{"compound": "cyclo[CH(SiH)CHCHCHCH] adsorbed on Si-terminated C49-TiSi2(021) (axes a < c < b)", "method": "RPBE//rev-vdW-DF2", "remark": "the same calculation in rev-vdW-DF2 missed its lab check", "formation energy referenced to gas-phase SiH4, CH4 and H2 [eV]": 6.42}
{"compound": "orthorhombic nickel monosilicide", "space_group": "Pnma", "system": "molybdenum interstitial migration, c > a > b", "method": "PBEsol on r2SCAN geometries", "remark": "not checked against measurements", "activation energy for migration in the [010] direction [eV]": 2.99, "barrier to migration parallel to the (001) plane [eV]": 3.14, "upper limit on the migration energy for diffusion in all three dimensions [eV]": 3.53, "formation energy of the highest transition state for Mo migration, referenced to bulk Mo [eV]": 5.18, "true interstitial energy above the ground-state configuration on a host lattice site [eV]": 2.24, "Em for the direct interstitial mechanism, solute never residing on a host site [eV]": 1.12}